Relaxed structures from a DFT study of O on N's site in BN (P63/mmc)

They can include metastable forms and reference structures, such as a clean host or a free molecule. Learned potentials proposed many of the starting structures, and made any amorphous part.

A periodic cell (B84N83O, charge -1), relaxed in HSE06:
168
Lattice="-8.764 6.5056 -6.661 -8.764 6.5056 6.661 8.764 6.5056 -6.661" pbc="T T T"
B -1.265 12.326 -11.997
N -1.261 13.754 -11.808
B 1.11 12.118 -11.426
B 0.009 11.56 -8.358
N -6.259 16.626 -8.358
B -6.258 9.395 -8.322
B -3.752 9.397 -8.308
B -1.246 9.398 -8.29
B 1.249 9.399 -8.298
B 3.753 9.4 -8.335
N -5.007 10.119 -8.317
N -2.503 10.119 -8.304
N 0.001 10.114 -8.259
N 2.504 10.121 -8.307
B -5.006 11.565 -8.327
B -2.497 11.565 -8.33
N -6.259 12.288 -8.33
N -3.754 12.287 -8.339
N -1.25 12.287 -8.339
B -6.26 13.734 -8.339
B -3.755 13.733 -8.345
B -1.249 13.728 -8.334
N -5.007 14.456 -8.349
N -2.503 14.455 -8.344
B -5.009 15.903 -8.346
O -8.854 18.15 -5.766
N 6.268 5.1 -5.142
B 5.015 5.816 -5.071
N 5.005 7.261 -5.071
B 6.26 7.98 -5.072
N -4.983 15.901 -5.08
B -6.237 16.629 -5.065
N -6.283 5.045 -5.035
N -3.768 5.065 -5.026
N -1.256 5.073 -5.003
N 1.254 5.082 -4.998
N 3.762 5.09 -5.015
B -5.052 5.773 -5.002
B -2.521 5.79 -5.002
B -0.004 5.799 -4.998
B 2.507 5.808 -5.007
N -2.52 7.237 -4.983
N -0.006 7.245 -4.995
N 2.503 7.255 -5.012
B -8.761 7.944 -4.975
B -3.787 7.948 -4.957
B -1.266 7.962 -4.989
B 1.247 7.973 -5.001
B 3.755 7.983 -5.03
N -8.769 9.407 -4.969
N -3.773 9.398 -4.965
N -1.26 9.407 -4.989
N 1.252 9.418 -4.999
N 3.76 9.43 -5.01
B -10.01 10.148 -4.986
B -5.034 10.112 -4.961
B -2.517 10.123 -4.987
B -0.005 10.135 -4.998
B 2.505 10.147 -5
N -10.008 11.601 -4.961
N -7.516 11.587 -4.964
N -5.019 11.567 -4.992
N -2.507 11.569 -5.003
N 0.002 11.58 -4.998
B -6.265 12.311 -4.991
B -3.762 12.288 -5.01
B -1.252 12.297 -5.007
N -3.749 13.734 -5.031
N -1.245 13.744 -5.015
N -6.258 13.758 -5.023
B -7.508 14.521 -4.998
B -5 14.464 -5.048
B -2.5 14.463 -5.028
N -7.494 15.954 -5.032
N -5.037 7.223 -4.927
B -6.319 7.906 -4.876
N -6.288 9.38 -4.927
B -7.521 10.132 -4.946
B -8.759 12.336 -4.948
N -8.754 13.784 -4.922
B -9.981 14.561 -4.873
N -7.57 7.167 -4.801
N -9.967 16.015 -4.799
B -8.664 16.862 -4.759
B -2.505 2.893 -1.69
B 0.001 2.89 -1.679
N -3.756 3.616 -1.675
N -1.251 3.615 -1.676
N 1.253 3.614 -1.665
B -3.756 5.062 -1.657
B -1.251 5.06 -1.663
B 1.253 5.059 -1.663
N -2.502 5.784 -1.655
N 0.001 5.783 -1.661
B -2.501 7.23 -1.654
B 0.002 7.23 -1.668
N -1.25 7.952 -1.669
N 1.253 7.951 -1.684
B -11.267 9.395 -1.675
B -8.763 9.392 -1.655
B -3.753 9.398 -1.666
B -1.247 9.399 -1.693
B 1.251 9.399 -1.695
N -12.519 10.119 -1.68
N -10.015 10.118 -1.662
N -5.006 10.12 -1.662
N -2.502 10.121 -1.694
N 0.001 10.119 -1.725
B -15.025 11.567 -1.693
B -12.52 11.565 -1.666
B -10.015 11.564 -1.653
B -7.512 11.564 -1.656
B -5.008 11.566 -1.682
B -2.503 11.567 -1.722
B 0.002 11.566 -1.701
N -13.771 12.289 -1.676
N -11.267 12.287 -1.652
N -6.26 12.288 -1.669
N -3.757 12.29 -1.71
N -1.255 12.292 -1.748
B -13.771 13.733 -1.661
B -6.261 13.735 -1.671
B -3.758 13.736 -1.709
B -1.252 13.734 -1.727
N -15.023 14.457 -1.67
N -5.009 14.458 -1.688
N -2.505 14.459 -1.716
B -6.262 5.062 -1.632
N -7.506 5.786 -1.595
N -5.005 5.784 -1.636
B -7.509 7.223 -1.631
B -5.006 7.228 -1.637
N -8.763 7.95 -1.65
N -6.257 7.952 -1.627
N -3.753 7.953 -1.647
B -6.258 9.395 -1.647
N -7.511 10.118 -1.648
N -8.763 12.286 -1.646
B -11.266 13.733 -1.641
B -8.763 13.734 -1.642
N -12.519 14.456 -1.644
N -10.015 14.454 -1.627
N -7.511 14.455 -1.645
N -11.257 9.404 1.631
B -12.513 10.127 1.613
B -10.011 10.132 1.649
N -2.502 2.922 1.65
B -3.749 3.652 1.662
N -6.253 5.087 1.67
N -3.742 5.102 1.683
B -7.509 5.803 1.664
B -4.998 5.816 1.683
B -2.485 5.838 1.707
N -7.503 7.25 1.666
N -4.993 7.262 1.692
N -2.476 7.292 1.739
B -8.757 7.966 1.655
B -6.249 7.977 1.675
B -3.736 7.994 1.713
N -8.755 9.414 1.657
N -6.247 9.423 1.668
N -3.734 9.437 1.687
B -7.503 10.141 1.662
B -4.99 10.149 1.662
B -2.465 10.162 1.688
N -7.509 5.784 4.932
B -7.511 7.225 4.963
N -8.763 7.951 4.957

A periodic cell (B84N83O, charge +1), relaxed in HSE06:
168
Lattice="-8.764 6.5056 -6.661 -8.764 6.5056 6.661 8.764 6.5056 -6.661" pbc="T T T"
O 0.005 11.575 -11.657
B -1.286 12.321 -11.657
N -1.24 13.733 -11.657
B -6.261 9.396 -8.326
B -3.758 9.394 -8.329
B -1.254 9.393 -8.333
B 1.253 9.393 -8.333
B 3.757 9.394 -8.329
N -5.009 10.118 -8.328
N -2.504 10.118 -8.336
N 0 10.118 -8.348
N 2.504 10.118 -8.337
B -5.009 11.563 -8.328
B -2.506 11.563 -8.333
B 0 11.563 -8.333
N -6.26 12.287 -8.326
N -3.756 12.286 -8.332
N -1.252 12.286 -8.347
B -6.26 13.731 -8.326
B -3.756 13.732 -8.328
B -1.253 13.734 -8.333
N -5.008 14.455 -8.326
N -2.504 14.455 -8.332
B -5.007 15.9 -8.324
N -6.26 16.623 -8.316
N -6.269 5.069 -4.996
N -3.757 5.072 -4.996
N -1.249 5.073 -4.996
N 1.258 5.073 -4.996
N 3.766 5.072 -4.996
N 6.278 5.068 -4.996
B -7.468 5.815 -4.996
B -4.996 5.799 -4.996
B -2.498 5.797 -4.996
B 0.005 5.796 -4.996
B 2.507 5.797 -4.996
B 5.006 5.799 -4.996
N -7.515 7.228 -4.996
N -5.006 7.238 -4.996
N -2.501 7.241 -4.996
N 0.005 7.241 -4.996
N 2.51 7.241 -4.996
N 5.015 7.238 -4.996
B -8.759 7.969 -4.996
B -6.247 7.965 -4.996
B -3.747 7.965 -4.996
B -1.246 7.965 -4.996
B 1.256 7.965 -4.996
B 3.757 7.965 -4.996
B 6.256 7.965 -4.996
N -8.759 9.401 -4.996
N -6.257 9.402 -4.996
N -3.752 9.408 -4.996
N -1.248 9.41 -4.996
N 1.257 9.41 -4.996
N 3.762 9.408 -4.996
B -10.013 10.129 -4.996
B -7.506 10.129 -4.996
B -5.002 10.131 -4.996
B -2.499 10.133 -4.996
B 0.005 10.133 -4.996
B 2.508 10.133 -4.996
N -10.011 11.573 -4.996
N -7.508 11.573 -4.996
N -5.006 11.576 -4.996
N -2.501 11.578 -4.996
N 0.005 11.579 -4.996
B -8.759 12.292 -4.996
B -6.256 12.296 -4.996
B -3.752 12.3 -4.996
B -1.248 12.302 -4.996
N -8.759 13.744 -4.996
N -6.259 13.746 -4.997
N -3.755 13.746 -4.996
N -1.249 13.748 -4.996
B -10.01 14.457 -4.996
B -7.509 14.457 -4.996
B -5.004 14.465 -4.996
B -2.5 14.47 -4.996
N -10.006 15.923 -4.996
N -7.513 15.923 -4.996
N -5.008 15.915 -4.996
B -8.759 16.59 -4.996
B -6.248 16.631 -4.996
B -2.504 2.89 -1.665
B 0 2.891 -1.664
N -3.756 3.612 -1.667
N -1.252 3.613 -1.663
N 1.252 3.613 -1.663
B -6.258 5.057 -1.672
B -3.755 5.058 -1.667
B -1.252 5.058 -1.665
B 1.252 5.058 -1.665
N -7.513 5.781 -1.687
N -5.009 5.781 -1.672
N -2.504 5.781 -1.665
N 0 5.781 -1.663
B -7.512 7.228 -1.672
B -5.008 7.226 -1.668
B -2.505 7.226 -1.665
B 0 7.226 -1.663
N -8.764 7.95 -1.676
N -6.261 7.949 -1.671
N -3.757 7.949 -1.665
N -1.253 7.95 -1.659
N 1.252 7.95 -1.659
B -11.268 9.396 -1.666
B -8.764 9.397 -1.667
B -6.261 9.396 -1.666
B -3.758 9.394 -1.663
B -1.254 9.393 -1.659
B 1.253 9.393 -1.659
N -12.52 10.118 -1.664
N -10.016 10.118 -1.668
N -7.512 10.118 -1.668
N -5.009 10.118 -1.664
N -2.504 10.118 -1.656
B -15.022 11.563 -1.659
B -12.519 11.563 -1.664
B -10.016 11.564 -1.666
B -7.512 11.564 -1.666
B -5.009 11.563 -1.664
B -2.506 11.563 -1.659
B 0 11.563 -1.659
N -13.773 12.286 -1.659
N -11.268 12.287 -1.666
N -8.764 12.287 -1.668
N -6.26 12.287 -1.666
N -3.756 12.286 -1.659
B -13.772 13.732 -1.663
B -11.269 13.731 -1.666
B -8.764 13.731 -1.668
B -6.26 13.731 -1.666
B -3.756 13.732 -1.663
B -1.253 13.734 -1.659
N -15.025 14.455 -1.66
N -12.521 14.455 -1.666
N -10.017 14.455 -1.672
N -7.512 14.455 -1.672
N -5.008 14.455 -1.666
N -2.504 14.455 -1.66
N 0 10.118 -1.645
N -1.252 12.286 -1.644
N -2.497 2.897 1.665
B -3.753 3.625 1.665
N -6.254 5.073 1.665
N -3.749 5.07 1.665
B -7.507 5.796 1.665
B -5.003 5.794 1.665
B -2.499 5.791 1.665
N -7.506 7.242 1.665
N -5 7.241 1.665
N -2.495 7.241 1.665
B -8.759 7.965 1.665
B -6.255 7.964 1.665
B -3.751 7.96 1.665
N -11.266 9.41 1.665
N -8.759 9.411 1.665
N -6.253 9.41 1.665
N -3.746 9.41 1.665
B -12.514 10.132 1.665
B -10.011 10.133 1.665
B -7.508 10.133 1.665
B -5.005 10.132 1.665
B -2.507 10.125 1.665
N -7.513 5.781 5.017
B -7.512 7.228 5.002
N -8.764 7.95 5.006

A periodic cell (B84N83O, charge +1), relaxed in HSE06:
168
Lattice="-8.764 6.5056 -6.661 -8.764 6.5056 6.661 8.764 6.5056 -6.661" pbc="T T T"
O 0.004 11.597 -11.653
B -1.287 12.342 -11.653
N -1.24 13.755 -11.653
B -6.261 9.408 -8.321
B -3.758 9.406 -8.324
B -1.254 9.405 -8.327
B 1.253 9.405 -8.327
B 3.757 9.406 -8.324
N -5.009 10.13 -8.323
N -2.504 10.13 -8.331
N 0 10.13 -8.341
N 2.504 10.13 -8.331
B -5.009 11.575 -8.323
B -2.506 11.575 -8.328
B 0 11.575 -8.327
N -6.26 12.299 -8.322
N -3.756 12.298 -8.328
N -1.252 12.298 -8.342
B -6.26 13.743 -8.321
B -3.756 13.744 -8.324
B -1.253 13.746 -8.328
N -5.008 14.467 -8.321
N -2.504 14.467 -8.327
B -5.007 15.912 -8.32
N -6.26 16.635 -8.313
N -6.269 5.09 -4.992
N -3.757 5.094 -4.992
N -1.249 5.095 -4.991
N 1.258 5.095 -4.991
N 3.765 5.094 -4.992
N 6.277 5.09 -4.992
B -7.469 5.837 -4.992
B -4.997 5.821 -4.992
B -2.498 5.818 -4.991
B 0.004 5.818 -4.991
B 2.507 5.818 -4.991
B 5.005 5.821 -4.992
N -7.515 7.249 -4.992
N -5.006 7.26 -4.992
N -2.501 7.263 -4.992
N 0.004 7.263 -4.991
N 2.509 7.263 -4.991
N 5.015 7.26 -4.992
B -8.76 7.991 -4.991
B -6.248 7.986 -4.992
B -3.748 7.987 -4.991
B -1.247 7.987 -4.991
B 1.255 7.987 -4.991
B 3.756 7.987 -4.991
B 6.256 7.986 -4.992
N -8.76 9.423 -4.991
N -6.258 9.424 -4.991
N -3.753 9.43 -4.991
N -1.248 9.432 -4.991
N 1.257 9.432 -4.991
N 3.761 9.43 -4.991
B -10.014 10.151 -4.991
B -7.506 10.151 -4.991
B -5.002 10.153 -4.991
B -2.499 10.155 -4.991
B 0.004 10.155 -4.991
B 2.507 10.155 -4.991
N -10.011 11.594 -4.991
N -7.509 11.594 -4.991
N -5.006 11.597 -4.991
N -2.501 11.6 -4.991
N 0.004 11.601 -4.991
B -8.76 12.314 -4.991
B -6.256 12.318 -4.991
B -3.752 12.321 -4.991
B -1.248 12.324 -4.991
N -8.76 13.766 -4.991
N -6.26 13.768 -4.991
N -3.755 13.768 -4.991
N -1.249 13.769 -4.991
B -10.011 14.479 -4.991
B -7.509 14.479 -4.991
B -5.004 14.487 -4.991
B -2.5 14.491 -4.991
N -10.006 15.945 -4.992
N -7.513 15.945 -4.992
N -5.009 15.937 -4.991
B -8.76 16.611 -4.992
B -6.248 16.653 -4.992
B -2.504 2.902 -1.66
B 0 2.903 -1.659
N -3.756 3.624 -1.662
N -1.252 3.625 -1.659
N 1.252 3.625 -1.658
B -6.258 5.069 -1.667
B -3.755 5.07 -1.662
B -1.252 5.07 -1.661
B 1.252 5.07 -1.661
N -7.513 5.793 -1.681
N -5.009 5.793 -1.667
N -2.504 5.793 -1.661
N 0 5.793 -1.659
B -7.512 7.24 -1.667
B -5.008 7.238 -1.663
B -2.505 7.238 -1.66
B 0 7.238 -1.659
N -8.764 7.962 -1.671
N -6.261 7.962 -1.666
N -3.757 7.961 -1.66
N -1.252 7.962 -1.655
N 1.252 7.962 -1.655
B -11.268 9.408 -1.662
B -8.764 9.409 -1.663
B -6.261 9.408 -1.661
B -3.758 9.406 -1.659
B -1.254 9.405 -1.655
B 1.253 9.405 -1.655
N -12.52 10.13 -1.659
N -10.016 10.13 -1.663
N -7.512 10.13 -1.663
N -5.009 10.13 -1.659
N -2.504 10.13 -1.652
B -15.022 11.575 -1.655
B -12.519 11.575 -1.659
B -10.016 11.576 -1.661
B -7.512 11.576 -1.661
B -5.009 11.575 -1.659
B -2.506 11.575 -1.655
B 0 11.575 -1.656
N -13.773 12.298 -1.655
N -11.268 12.299 -1.661
N -8.764 12.299 -1.663
N -6.26 12.299 -1.661
N -3.756 12.298 -1.655
B -13.772 13.744 -1.659
B -11.269 13.743 -1.661
B -8.764 13.743 -1.662
B -6.26 13.743 -1.661
B -3.756 13.744 -1.659
B -1.253 13.746 -1.655
N -15.025 14.467 -1.655
N -12.521 14.467 -1.661
N -10.017 14.467 -1.666
N -7.512 14.467 -1.666
N -5.008 14.467 -1.661
N -2.504 14.467 -1.655
N 0 10.13 -1.641
N -1.252 12.298 -1.64
N -2.498 2.919 1.67
B -3.753 3.647 1.67
N -6.255 5.094 1.67
N -3.75 5.092 1.67
B -7.507 5.818 1.67
B -5.003 5.816 1.67
B -2.499 5.812 1.67
N -7.507 7.264 1.67
N -5.001 7.263 1.67
N -2.496 7.263 1.67
B -8.76 7.987 1.67
B -6.255 7.986 1.67
B -3.752 7.982 1.67
N -11.267 9.432 1.67
N -8.76 9.432 1.67
N -6.253 9.432 1.67
N -3.747 9.432 1.67
B -2.507 10.147 1.669
B -12.514 10.154 1.67
B -10.012 10.155 1.67
B -7.508 10.155 1.67
B -5.006 10.154 1.67
N -7.513 5.793 5.021
B -7.512 7.24 5.006
N -8.764 7.962 5.01

A periodic cell (B84N83O, net moment 1 μB), relaxed in HSE06:
168
Lattice="-8.764 6.5056 -6.661 -8.764 6.5056 6.661 8.764 6.5056 -6.661" pbc="T T T"
O 0 11.649 -11.794
B -1.267 12.338 -11.731
N -1.247 13.763 -11.714
B -6.261 9.39 -8.339
B -3.755 9.39 -8.315
B 3.752 9.39 -8.315
N -5.009 10.113 -8.333
N -2.505 10.112 -8.284
N 2.501 10.112 -8.284
B -0.002 11.547 -8.261
B -5.009 11.558 -8.332
B -2.505 11.556 -8.303
N -6.262 12.281 -8.336
N -3.757 12.28 -8.328
N -1.252 12.279 -8.302
B -6.262 13.727 -8.333
B -3.758 13.726 -8.334
B -1.253 13.723 -8.324
N -5.009 14.45 -8.337
N -2.505 14.448 -8.339
B -5.009 15.895 -8.336
N -6.261 16.619 -8.334
B -1.249 9.39 -8.237
B 1.246 9.39 -8.237
N -0.002 10.109 -8.141
B -7.497 5.832 -5.07
N -7.516 7.257 -5.053
N -6.282 5.085 -5.023
N -3.765 5.085 -5.009
N -1.254 5.084 -4.999
N 1.255 5.084 -4.999
N 3.766 5.085 -5.009
N 6.283 5.085 -5.023
B -5.017 5.807 -5.012
B -2.508 5.806 -4.999
B 0 5.806 -4.994
B 2.509 5.806 -4.999
B 5.017 5.807 -5.012
N -5.012 7.252 -5.011
N -2.506 7.251 -4.99
N 0 7.251 -4.983
N 2.507 7.251 -4.99
N 5.013 7.252 -5.011
B -8.764 7.99 -5.047
B -6.254 7.983 -5.024
B -3.755 7.976 -4.997
B -1.252 7.975 -4.982
B 1.253 7.975 -4.982
B 3.756 7.976 -4.997
B 6.255 7.983 -5.024
N -8.764 9.425 -5.024
N -6.26 9.423 -5.014
N -3.756 9.42 -4.994
N -1.252 9.419 -4.974
N 1.253 9.419 -4.974
N 3.757 9.42 -4.994
B -5.005 10.147 -5.004
B -2.502 10.143 -4.985
B 0 10.143 -4.979
B 2.503 10.143 -4.985
B -10.017 10.152 -5.016
B -7.51 10.152 -5.016
N -10.016 11.592 -5.011
N -7.511 11.592 -5.011
N -5.006 11.59 -5.007
N -2.503 11.588 -4.989
N 0 11.589 -4.976
B -8.764 12.321 -5.005
B -6.258 12.316 -5.016
B -3.754 12.313 -5.003
B -1.251 12.312 -4.988
N -8.764 13.76 -4.992
N -6.256 13.758 -5.028
N -3.753 13.757 -5.011
N -1.251 13.758 -4.996
B -10.018 14.491 -5.009
B -7.509 14.491 -5.01
B -5.007 14.48 -5.024
B -2.503 14.481 -5.007
N -10.023 15.927 -4.972
N -7.504 15.927 -4.972
N -5.008 15.926 -5.033
B -6.27 16.633 -5.017
B -8.763 16.614 -4.636
B -2.507 2.885 -1.678
B -0.002 2.885 -1.682
N -3.759 3.607 -1.672
N -1.254 3.607 -1.68
N 1.25 3.607 -1.68
B -3.758 5.052 -1.671
B -1.254 5.054 -1.677
B 1.25 5.054 -1.677
N -5.011 5.775 -1.667
N -2.506 5.776 -1.675
N -0.002 5.776 -1.675
B -7.514 7.217 -1.663
B -5.01 7.22 -1.673
B -2.506 7.222 -1.672
B -0.002 7.222 -1.67
N -8.766 7.942 -1.675
N -6.263 7.943 -1.678
N -3.758 7.944 -1.676
N -1.254 7.944 -1.67
N 1.25 7.944 -1.67
B -11.269 9.389 -1.678
B -8.766 9.388 -1.677
B -6.262 9.389 -1.678
B -3.758 9.389 -1.675
B -1.253 9.39 -1.666
B 1.25 9.39 -1.666
N -12.521 10.112 -1.679
N -10.018 10.112 -1.678
N -7.514 10.112 -1.678
N -5.011 10.112 -1.679
N -2.506 10.113 -1.673
N -0.002 10.113 -1.672
B -15.024 11.557 -1.675
B -12.52 11.558 -1.675
B -10.017 11.558 -1.669
B -7.515 11.558 -1.669
B -5.011 11.558 -1.675
B -2.507 11.557 -1.675
B -0.002 11.556 -1.674
N -13.773 12.281 -1.674
N -11.269 12.281 -1.668
N -8.766 12.28 -1.658
N -6.263 12.281 -1.668
N -3.759 12.281 -1.675
N -1.254 12.281 -1.667
B -13.772 13.727 -1.673
B -11.268 13.727 -1.651
B -6.264 13.727 -1.651
B -3.76 13.727 -1.673
B -1.255 13.727 -1.679
N -15.025 14.45 -1.677
N -12.521 14.45 -1.659
N -5.011 14.45 -1.659
N -2.506 14.45 -1.677
B -6.263 5.05 -1.642
N -7.515 5.773 -1.641
B -8.766 13.727 -1.63
N -10.017 14.449 -1.616
N -7.514 14.449 -1.616
N -2.503 2.917 1.647
B -2.505 5.811 1.645
N -2.507 7.253 1.633
B -3.756 7.975 1.638
N -11.269 9.422 1.65
N -6.258 9.422 1.65
N -3.755 9.421 1.628
B -12.523 10.142 1.641
B -5.004 10.142 1.642
B -2.493 10.127 1.644
B -3.758 3.641 1.657
N -6.26 5.083 1.671
N -3.757 5.084 1.654
B -7.512 5.806 1.673
B -5.009 5.807 1.658
N -7.512 7.252 1.664
N -5.01 7.252 1.651
B -8.764 7.976 1.662
B -6.26 7.975 1.654
N -8.764 9.422 1.658
B -10.017 10.144 1.657
B -7.51 10.144 1.657
N -7.514 5.776 4.994
B -7.513 7.222 4.982
N -8.766 7.944 4.982
